When Ag incorporated on the Pt sublattice (AgPt) in Co2IrPt in P4/nmm (1/8 substitution) is calculated with r²SCAN, the substitutional energy is 1.01 eV.

When an AgBaSe3Y(110) slab in Cmcm (8.1 Å thick film) is calculated with GGA-PBEsol, the conduction band minimum below the vacuum level is 3.03 eV.

We ran r2SCAN+SOC on a Hf3NSi(110) slab in Cmcm (6.4 Å thick film) (remark: doubtful: it includes the strain energy of another functional's geometry) and found that its surface formation energy is 2.36 J m-2.

We ran GGA-PBEsol on Ga incorporated on the Pt sublattice (Ga_Pt) in A15 PtV3 in Pm-3n (1/8 substitution) and found that its electronic density of states near the Fermi level (within about 0.4 eV) is 1.141 states/eV per atom.